First-principles data

| crystal | system | theory | remark | ΔEf with respect to the bulk rutile (P42/mnm) phase and free NH₃ and H₂O at 0 K [meV per cation] | energy of the parent bulk crystal relative to bulk rutile (P42/mnm) [meV per cation] |
|---|---|---|---|---|---|
| isolated TiO₂(100) slab of 8 cation layers cleaved from bulk anatase (I41/amd) | 2×1 supercell (72 Å²), on top and bottom faces alike 2 sets each of 3 O replaced by 2 N | LDA on r2SCAN+rVV10 geometries | not checked against measurements; these methods wrongly put other TiO2 phases below rutile | 826.3 | -35.8 |